| compound | case | method | remark | result |
|---|---|---|---|---|
| (10-14) surface of MgCl2 | reaction Mg* + 2 Cl* + 2 H(Me2amd)(g) → Mg vacancy + Mg(Me2amd)2(g) + 2 HCl(g) (Me2amd = N,N'-dimethylacetamidinate) at a top Mg atom (originally bonded to 5 Cl), periodic surface cell, 1.56 nm² in area | ωB97M-V//r²SCAN+rVV10 | r2SCAN+rVV10 missed its lab check on which materials etch | overall reaction energy per atom removed 4.04 eV |
| clean (111) surface of copper | S atom (bonded to H and C, and to Cu of the surface) of intact adsorbed PhSH, surface coverage 1.14 nm⁻² | r²SCAN ΔSCF on r²SCAN+rVV10 geometries | its lab check passed, but had no case like this | core-level S 2p3/2 binding energy (from the Fermi level, calibrated to one measured line) 163.99 eV |
| amorphous In-Ga-Zn-O (In:Ga:Zn = 4:1:1) | O atom (neighbours Ga at 1.96 Å (which has 4 O), In at 2.11 Å (5 O), In at 2.16 Å (5 O), In at 2.65 Å (6 O); 1.96 Å from the defect) at an O vacancy (charge +2; the missing O was bonded to 3 In and 1 Ga; nearest metals In at 2.2 Å, In at 2.3 Å, In at 2.4 Å, Ga at 2.4 Å and In at 3.1 Å) | LAK ΔSCF on r²SCAN geometries | not checked against measurements; a learned potential made the glass; without the cell's charged background, about 0.2 eV higher per unit of positive charge | core-level O 1s binding-energy shift (relative to its element's mean in the defect-free film) 0.69 eV |
| amorphous In-Ga-Zn-O (In:Ga:Zn = 5:1:3) | O atom (bonded to 3 In at 2.06 to 2.17 Å), sample 1, generated by quenching, no defect introduced | r2SCAN | such values missed their lab check; a learned potential made the glass; the sign means little, as η is near 1 | quadrupole coupling C_Q of ¹⁷O 3.44 MHz; field-gradient asymmetry η 0.93 |